| compound | system | theory | remark | C_Q(⁶⁷Zn) [MHz] |
|---|---|---|---|---|
| melt-quenched amorphous InGaZnO4 (quench rate 270 K/ps) | Zn atom (bonded to 4 O; 2.51 Å from the defect) at interstitial H (charge -1; as a hydroxyl; nearest metals Zn at 2.4 Å, Zn at 2.5 Å, Ga at 2.5 Å, Zn at 2.9 Å and Zn at 3.1 Å) | LAK on r2SCAN geometries | such values missed their lab check; a learned potential made the glass; metals trap two of the electrons, and in HSE06 such forms are almost never as stable as charge +1 | 20.6 |